compound  space group  method  result
Ga2Sc  Imma, no. 74  r²SCAN  a-axis plasma energy 4.0 eV; ωp (E ∥ b) 4.9 eV; ħω_p,c 4.1 eV
HP-LaPdSn  -  PBEsol+SOC  a-axis plasma energy 1.6 eV; ħω_p,c 2.7 eV
Ti4AuInN2  P-6m2  PBEsol+SOC  a-axis plasma energy 3.0 eV; ħω_p,c 2.5 eV
CuSmSn  P63mc, no. 186  r²SCAN  ħω_p 1.8 eV; square root of the mean-square Fermi velocity 0.47 ×10⁶ m/s; electronic density of states N(EF) for both spin directions 0.13 per eV per atom; electron-phonon interaction constant λel-ph 0.09; transport EPC parameter 0.10; energy below which phonons contribute 50% of the transport coupling constant λtr 14 meV
AuCaMg2  Cmcm, no. 63  PBEsol+SOC  a-axis plasma energy 4.8 eV; ωp (E ∥ b) 3.5 eV; ħω_p,c 4.1 eV
Ba3GaGe3  Imm2, no. 44  r²SCAN  ħω_p 2.5 eV; square root of the mean-square Fermi velocity 0.45 ×10⁶ m/s; electronic density of states N(EF) for both spin directions 0.37 per eV per atom; electron-phonon interaction constant λel-ph 0.68; transport EPC parameter 0.71; energy below which phonons contribute 50% of the transport coupling constant λtr 8.0 meV
GaNY3  Pm-3m, no. 221  r²SCAN  ħω_p 3.2 eV; square root of the mean-square Fermi velocity 0.48 ×10⁶ m/s; electronic density of states N(EF) for both spin directions 0.37 per eV per atom; electron-phonon interaction constant λel-ph 0.24; transport EPC parameter 0.26; energy below which phonons contribute 50% of the transport coupling constant λtr 18 meV
Ge2LaRh2  I4/mmm, no. 139  r²SCAN  ħω_p 4.0 eV; square root of the mean-square Fermi velocity 0.52 ×10⁶ m/s; electronic density of states N(EF) for both spin directions 0.43 per eV per atom; electron-phonon interaction constant λel-ph 0.30; transport EPC parameter 0.31; energy below which phonons contribute 50% of the transport coupling constant λtr 14 meV